HZO (HfZrO4) (R-3m), under 3 GPa pressure by SCAN → V/N 11 Å³/atom
WMoTe4 (P-6m2), -0.75% equibiaxial strain in (0001) by rev-vdW-DF2 → lowest q = 0 optical phonon frequency ν_opt (minus sign if imaginary) 23.94 cm^-1
Na2Al2SiPb (P4mm) by PET-OMat-S (machine-learned potential) → Hill shear modulus 13.25 GPa, Young's modulus (Voigt–Reuss–Hill average) 34.75 GPa, elastic constant C11 48.82 GPa, elastic constant C12 30.88 GPa, elastic constant C13 18.95 GPa, elastic constant C33 44.15 GPa
RbAuSe (Cmcm), +1.5% shear strain between [001] and [010] by GW (G₀W₀@PBE) (remark: doubtful: the result may have an error that comes from the set-up or the analysis) → calculated energy band gap 2.2 eV
In2GaAlSe6 (Cm) by PBEsol → electron effective mass 0.23 mₑ
HfSSe (Cm) by rVV10 → Hill shear modulus 23.78 GPa, Young's modulus (Voigt–Reuss–Hill average) 58.74 GPa
scandium tantalate (ScTaO4) (P-4m2) by r²SCAN → hole effective mass (harmonic mean over directions) 1.287 mₑ
C16 Zr2Fe by LAK → N(E) within ~0.2 eV of E_F 0.773 states/eV per atom
Hf3ZrO8 (P-4m2), -2% equibiaxial strain in (001) by PBE → V/N 11 Å³/atom
Sr3PtCrO6 (C2/c) by r²SCAN → magnetization M 0.0 Bohr magnetons per atom
Ti2Ta2NbVC6 (Amm2), -4.5% uniaxial deformation along [001] by r²SCAN → V/N 10 Å³/atom
Ti2Ni2InP (R3m), constrained to the Ti2Ni2AlP lattice by PBE → B_0 179 GPa